First-principles data

## gas-phase ion-pair formation e⁻ + AsH(tBu) → AsH⁻ + tBu⁺ + e⁻
CCSD(T)//ωB97X-D3(BJ) results
remark: not checked against measurements
thermochemical threshold energy at 0 K: 8.00 eV

## gas-phase electron-impact dissociative ionization C3F6 + e⁻ → CF3CCF2⁺ (rearranged) + F + 2e⁻, parent molecule: hexafluoropropene
CCSD(T)//ωB97X-D3(BJ) results
thermochemical threshold energy at 0 K: 12.96 eV

## gas-phase ion-pair formation e⁻ + GeH2(NMe3) → GeH(NMe3)⁺ + H⁻ + e⁻
CCSD(T)//ωB97X-D3(BJ) results
remark: not checked against measurements
thermochemical threshold energy at 0 K: 8.29 eV

## the gas-phase ion-pair formation e⁻ + BH3(CO) → BH2(CO)⁺ + H⁻ + e⁻
B2GP-PLYP-D3(BJ)//ωB97X-D3(BJ) results
remark: not checked against measurements
thermochemical threshold energy at 0 K: 11.22 eV

## gas-phase dissociative electron attachment e⁻ + Ga(EtCp) → Ga + EtCp⁻
CCSD(T)//ωB97X-D3(BJ) results
remark: not checked against measurements
thermochemical threshold energy at 0 K: 1.88 eV

## gas-phase negative ion formation via e⁻ + CH2Br2 → CH2Br⁻ + Br
CCSD(T)//ωB97X-D3(BJ) results
remark: not checked against measurements
thermochemical threshold energy at 0 K: 1.81 eV

## gas-phase dissociative electron attachment e⁻ + GaMe3(CO) → GaMe2(CO)⁻ + CH3
CCSD(T)//ωB97X-D3(BJ) results
remark: not checked against measurements; spin-contaminated
thermochemical threshold energy at 0 K: 2.19 eV

## the gas-phase dissociative ionization e⁻ + Fe(CO)3(OH2) → Fe(CO)3⁺ + H2O + 2 e⁻
PBE0-D3(BJ)//ωB97X-D3(BJ) results
remark: not checked against measurements
thermochemical threshold energy at 0 K: 7.80 eV

## dissociative electron attachment to gas-phase CF3CH2I yielding F⁻ and CH2ICF2, parent molecule: 1,1,1-trifluoro-2-iodoethane
PBE0-D3(BJ)//ωB97X-D3(BJ) results
remark: not checked against measurements
thermochemical threshold energy at 0 K: 1.77 eV

## the gas-phase dissociative ionization e⁻ + TaCl(NMe2) → Ta(NMe2)⁺ + Cl + 2 e⁻
PBE0-D3(BJ)//ωB97X-D3(BJ) results
remark: not checked against measurements; a ground state's spin is unsure
thermochemical threshold energy at 0 K: 11.41 eV

## the gas-phase ion-pair formation e⁻ + SiCl(NMe2)2 → SiCl(NMe2)⁺ + NMe2⁻ + e⁻
ωB97M-V//ωB97X-D3(BJ) results
remark: not checked against measurements
thermochemical threshold energy at 0 K: 9.97 eV

## gas-phase dissociative electron attachment e⁻ + EtPO3H2 → CH3CH2PO2OH⁻ + H, parent molecule: ethylphosphonic acid
CCSD(T)//ωB97X-D3(BJ) results
remark: not checked against measurements
thermochemical threshold energy at 0 K: 0.81 eV

## dissociative electron attachment to gas-phase AuCl(N2) yielding Cl⁻ and Au(N2)
ωB97M-V//ωB97X-D3(BJ) results
remark: not checked against measurements; a ligand is only loosely held, with no true bond
thermochemical threshold energy at 0 K: 0.45 eV

## the gas-phase ion-pair formation e⁻ + TaOCl3 → TaOCl2⁺ + Cl⁻ + e⁻
r²SCAN-D4//ωB97X-D3(BJ) results
remark: not checked against measurements
thermochemical threshold energy at 0 K: 10.00 eV

## gas-phase ion-pair formation e⁻ + TeMeCl → TeMe⁺ + Cl⁻ + e⁻
CCSD(T)//ωB97X-D3(BJ) results
remark: not checked against measurements
thermochemical threshold energy at 0 K: 7.39 eV

## gas-phase dissociative ionization e⁻ + Si(allyl)Me3 → SiMe3 + allyl⁺ + 2 e⁻
B2GP-PLYP-D3(BJ)//ωB97X-D3(BJ) results
remark: not checked against measurements
thermochemical threshold energy at 0 K: 11.21 eV

## gas-phase negative ion formation via e⁻ + CH3Br → CH3⁻ + Br
B2GP-PLYP-D3(BJ)//ωB97X-D3(BJ) results
remark: not checked against measurements
thermochemical threshold energy at 0 K: 2.89 eV

## gas-phase DEA pathway from Si(CF3)Cl3 to the fragment anion CF3⁻ and its neutral counterpart SiCl3
B2GP-PLYP-D3(BJ)//ωB97X-D3(BJ) results
remark: not checked against measurements
thermochemical threshold energy at 0 K: 1.87 eV

## process TiF4(g) + e⁻ → TiF3(g) + F⁺(g) + 2e⁻
B2GP-PLYP-D3(BJ)//ωB97X-D3(BJ) results
remark: not checked against measurements
thermochemical threshold energy at 0 K: 23.08 eV

## gas-phase negative ion formation via e⁻ + MoOF4 → MoF4⁻ + O
CCSD(T)//ωB97X-D3(BJ) results
remark: not checked against measurements; a large triples correction
thermochemical threshold energy at 0 K: 3.47 eV

## the gas-phase dissociative electron attachment e⁻ + SiHClI2 → SiHI2⁻ + Cl
B2GP-PLYP-D3(BJ)//ωB97X-D3(BJ) results
remark: not checked against measurements
thermochemical threshold energy at 0 K: 1.70 eV

## gas-phase dissociative electron attachment e⁻ + InMe2(acac) → InMe(acac)⁻ + CH3, acac: acetylacetonato
r²SCAN-D4//ωB97X-D3(BJ) results
remark: not checked against measurements
thermochemical threshold energy at 0 K: 1.09 eV

## gas-phase negative ion formation via e⁻ + SiFClI → SiFCl⁻ + I
CCSD(T)//ωB97X-D3(BJ) results
remark: not checked against measurements
thermochemical threshold energy at 0 K: 0.46 eV

## gas-phase electron-impact dissociative ionization e + IrCl2(OH) → IrCl(OH)⁺ + Cl + 2e
CCSD(T)//ωB97X-D3(BJ) results
remark: not checked against measurements; includes a large, rough spin-orbit shift; a ground state's spin is unsure
thermochemical threshold energy at 0 K: 12.08 eV